Computed values

According to PET-OMat-S (machine-learned potential), Cs2LiSbI4Br2 (Pm) (remark: doubtful: the cell and its end members may not have kept one structure) has an energy of mixing ΔE_mix (reference states: Cs2LiSbBr6 and Cs2LiSbI6, both in space group Amm2) of -3.750 meV/atom.